First-principles data

Task: estimate the PBEsol on HSE06 geometries result for an O vacancy (charge 0; 0.5 Å into the amorphous SiO2 from the SiO2/HfO2 interface nearest the channel's upper face; nearest its centre are Si at 1.5 Å, O at 2.0 Å and Hf at 2.0 Å) in a stack of HfO2-on-SiO2 dielectric stack on the (001) surface of silicon (remark: atoms' shifts narrowly missed their lab check; one small model of the interface).
Answer: defect-induced initial-state O 1s core-level shift for one atom 3.2 Å from the defect center -0.03 eV, defect-induced Si 2p BE shift without final-state effects (one atom 3.4 Å from the defect center, lower signed value of the 2 site types there) -0.15 eV, initial-state contribution to the defect-induced Si 2p binding-energy shift ΔEB of an individual atom 3.4 Å from the defect center (algebraically higher of 2 distinct shifts at that distance) 0.36 eV, defect-induced initial-state O 1s core-level shift for one atom 3.5 Å from the defect center 0.01 eV and defect-induced initial-state Si 2p core-level shift for one atom 3.8 Å from the defect center -0.15 eV

Task: estimate the PBEsol on HSE06 geometries result for interstitial H (charge +1; 3.1 Å into the amorphous SiO2 from the interface; nearest its centre are H at 0.0 Å, O at 1.0 Å and Si at 2.3 Å) in a stack of nitrided SiO2 layer on (11-20)-oriented 4H-SiC (remark: atoms' shifts narrowly missed their lab check; one small model of the interface).
Answer: defect-induced initial-state O 1s core-level shift for one atom 3.4 Å from the defect center 1.19 eV, defect-induced O 1s BE shift without final-state effects (one atom 3.5 Å from the defect center, lower signed value of the 2 site types there) 0.44 eV and initial-state contribution to the defect-induced O 1s binding-energy shift ΔEB of an individual atom 3.5 Å from the defect center (algebraically higher of 2 distinct shifts at that distance) 1.23 eV

Task: estimate the PBEsol on HSE06 geometries result for a Si dangling bond (backed by two Si and one O) with P in place of the Si (charge -1; spin moment 1 μB; 0.8 Å into the Si from the interface; nearest its centre are P at 0.0 Å, Si at 2.2 Å and Si at 2.2 Å) in a stack of Al2O3/Si(001) interface (remark: atoms' shifts narrowly missed their lab check; one small model of the interface; includes a wider rearrangement of the stack).
Answer: defect-induced O 1s BE shift without final-state effects (one atom 4.0 Å from the defect center, lower signed value of the 2 site types there) -0.61 eV and initial-state contribution to the defect-induced O 1s binding-energy shift ΔEB of an individual atom 4.0 Å from the defect center (algebraically higher of 2 distinct shifts at that distance) -0.11 eV

Task: estimate the PBEsol on r²SCAN geometries result for Ti on Hf's site (2.9 Å into the monoclinic HfO2(010) from the electrode's outer plane; nearest its centre are Ti at 0.0 Å, O at 1.9 Å and O at 1.9 Å) in a stack of monoclinic HfO2(010) between TiN(001) electrodes with 7.5 more O per nm² (remark: atoms' shifts narrowly missed their lab check; one small model of the interface).
Answer: defect-induced O 1s BE shift without final-state effects (one atom 1.9 Å from the defect center, lower signed value of the 2 site types there) 0.11 eV, mean initial-state O 1s core-level shift (CLS) in binding energy due to the defect for 2 atoms at 1.9 Å from its centre (higher in value of 2 inequivalent sets there) 0.23 eV, defect-induced O 1s BE shift without final-state effects (one atom 2.0 Å from the defect center, lower signed value of the 2 site types there) -0.04 eV, initial-state contribution to the defect-induced O 1s binding-energy shift ΔEB of an individual atom 2.0 Å from the defect center (algebraically higher of 2 distinct shifts at that distance) 0.04 eV, defect-induced initial-state O 1s core-level shift for one atom 2.1 Å from the defect center 0.18 eV and defect-induced initial-state O 1s core-level shift for one atom 2.8 Å from the defect center -0.23 eV

Task: estimate the PBEsol on HSE06 geometries result for interstitial H (charge +1; 0.1 Å into the amorphous Al2O3 from the interface; nearest its centre are H at 0.0 Å, O at 1.0 Å and O at 1.5 Å) in a stack of amorphous Al2O3 on an amorphous SiO2 substrate (remark: atoms' shifts narrowly missed their lab check; one small model of the interface; includes a wider rearrangement of the stack).
Answer: defect-induced initial-state O 1s core-level shift for one atom 1.0 Å from the defect center 2.14 eV, defect-induced initial-state O 1s core-level shift for one atom 1.5 Å from the defect center -0.43 eV, defect-induced initial-state Al 2p core-level shift for one atom 2.2 Å from the defect center 1.20 eV, defect-induced initial-state Si 2p core-level shift for one atom 2.2 Å from the defect center 0.79 eV, defect-induced initial-state Si 2p core-level shift for one atom 2.4 Å from the defect center -0.20 eV and defect-induced initial-state O 1s core-level shift for one atom 2.5 Å from the defect center -0.04 eV

Q: What does PBEsol on HSE06 geometries give for an O vacancy with added 2 H (charge +4; 0.1 Å into the amorphous SiO2 from the interface; nearest its centre are O at 1.6 Å, H at 1.9 Å and O at 2.1 Å) in a stack of (001)-oriented monoclinic HfO2 on amorphous SiO2 (remark: atoms' shifts narrowly missed their lab check; one small model of the interface; the passivant doesn't stay bonded at the defect)?
A: The defect-induced initial-state O 1s core-level shift for one atom 1.6 Å from the defect center is 3.19 eV, the defect-induced initial-state O 1s core-level shift for one atom 2.1 Å from the defect center is 2.74 eV, the defect-induced initial-state Hf 4f core-level shift for one atom 2.4 Å from the defect center is 1.25 eV, the defect-induced initial-state O 1s core-level shift for one atom 3.1 Å from the defect center is 0.72 eV, the defect-induced initial-state Si 2p core-level shift for one atom 3.1 Å from the defect center is 2.10 eV and the defect-induced initial-state Hf 4f core-level shift for one atom 3.4 Å from the defect center is 1.09 eV.

Q: What does PBEsol on r²SCAN geometries give for an O vacancy (1.8 Å into the monoclinic HfO2(010) from the electrode's outer plane; nearest its centre are W at 2.0 Å, Hf at 2.0 Å and Hf at 2.2 Å) in a stack of W(110)/m-HfO2(010)/W(110) MIM structure with 5.6 added oxygen atoms per nm² (remark: atoms' shifts narrowly missed their lab check; one small model of the interface)?
A: The defect-induced initial-state O 1s core-level shift for one atom 2.6 Å from the defect center is 0.14 eV, the defect-induced initial-state O 1s core-level shift for one atom 2.8 Å from the defect center is -0.01 eV, the defect-induced O 1s BE shift without final-state effects (one atom 2.9 Å from the defect center, lower signed value of the 2 site types there) is -0.09 eV, the initial-state contribution to the defect-induced O 1s binding-energy shift ΔEB of an individual atom 2.9 Å from the defect center (algebraically higher of 2 distinct shifts at that distance) is -0.01 eV, the defect-induced initial-state W 4f core-level shift for one atom 3.1 Å from the defect center is 0.02 eV and the defect-induced initial-state W 4f core-level shift for one atom 3.2 Å from the defect center is 0.24 eV.

Task: estimate the PBEsol on HSE06 geometries result for an O vacancy with 2 N in place of 2 O beside it (charge +3; spin moment 1 μB; 0.5 Å into the amorphous Al2O3 from the interface; nearest its centre are N at 0.7 Å, N at 1.1 Å and Al at 2.0 Å) in a stack of amorphous Al2O3 on an amorphous InGaZnO4 substrate (remark: atoms' shifts narrowly missed their lab check; one small model of the interface; includes a wider rearrangement of the stack; an unsure alignment; atoms move off their sites).
Answer: defect-induced initial-state O 1s core-level shift for one atom 4.2 Å from the defect center 0.95 eV